[HSE06 (partly with r²SCAN force constants) + T-matrix and Boltzmann transport] GaInZnO₄ in R3m, F substituting for O (F(O)), 1 × 10²⁰ cm⁻³ defects of charge +1 on oxygen sites surrounded by 1 Ga and 3 Zn, ordered structural model, at 300 K within the RTA, phonon scattering by carriers ignored (remark: the same calculation in r2SCAN missed its lab check on dopants that give free carriers; the defect's scattering is probably a little low; the real, disordered material conducts heat much less well): MFP below which phonons contribute 50% of the lattice thermal conductivity = 180 nm